Calculated properties

[DFT-r2SCAN] VNb6In (Pm-3, cubic): DOS near EF (about ±0.2 eV) = 0.970 states/eV per atom
[DFT-r2SCAN] LaPt2Al2 (I4/mmm, tetragonal): mass per unit volume = 9.828 g/cm³, nearest-neighbor distance averaged over all atoms = 2.678 Å, a-axis lattice constant = 4.188 Å, unit cell dimension c = 11.24 Å, ⟨dNN⟩ (Al site, 4-fold coordination) = 2.529 Å
[vdW-DF2] antiperovskite Sr3PbO (Pm-3m, cubic), +2% equibiaxial strain in (110), other strain components zero (remark: without LO-TO splitting): top zone-centre optical mode = 214 1/cm
[WC] BaSrBi2S5 (Cm, monoclinic) (remark: doubtful: it includes the strain energy of another functional's geometry): alloy formation enthalpy from the C2/m parent compounds Ba2Bi2S5 and Sr2Bi2S5 = 3.442 meV/atom
[rVV10] ZrAuCl6 (P-1, triclinic): frequency of the lowest Γ-point optical mode (negative values denote imaginary frequencies) = 53.04 1/cm
[DFT-PBEsol] MnFeNiGa (F-43m, cubic), external pressure of 10 GPa: frequency of the lowest Γ-point optical mode (negative values denote imaginary frequencies) = 232.7 1/cm
[DFT-PBEsol] Ta2Pb (I4/mmm, tetragonal): average volume per atom = 19.4 Å³ per atom
[DFT-PBEsol] CoRh (Amm2, orthorhombic), same cell size and shape as FeCo: frequency of the lowest Γ-point optical mode (negative values denote imaginary frequencies) = 213.9 1/cm
[PET-OMat-S (machine-learned potential)] Nb4AsP3 (C2), -0.75% biaxial strain in the (001) plane: E_strain = 2.364 meV/atom, average in-plane stress (σxx + σyy)/2 (tensile > 0) = -3.090 GPa
[r²SCAN+D3(BJ)] rhombohedral Bi2Se3, uniaxially strained by -1.5% along [0001]: frequency of the lowest Γ-point optical mode (negative values denote imaginary frequencies) = 40.91 1/cm
[DFT-HSE06] Cu2Ga2GeO6 (C2/m, monoclinic), external pressure of 9 GPa: calculated E_gap = 2.63 eV
[DFT-PBEsol] HfV4Mo3 (P4/mmm, tetragonal): compression modulus = 205 GPa
[DFT-PBEsol] CrAu5 (P4/mmm) (remark: not the ground state): frequency of the lowest Γ-point optical mode (negative values denote imaginary frequencies) = 47.42 1/cm
[DFT-PBEsol] Ti3MoGe2 (P-3m1, trigonal): compression modulus = 166 GPa
[DFT-PBEsol] La2S3 (R-3c, rhombohedral) (remark: without LO-TO splitting): top zone-centre optical mode = 292 1/cm
[PBEsol+D3] BaSI (C2/m): calculated E_gap = 1.11 eV